{"formula": "an α-In2Se3-type monolayer of Ga2S3", "case": "at +1% biaxial strain, uniform polarization reversal at fixed lattice, starting with the fourfold metal below and sixfold above, s is the path length over all atoms", "xc": "r2SCAN+rVV10", "remark": "not checked against measurements", "height of the middle anion above the metals' mean at s = 2.09 Å [Å]": 0.00}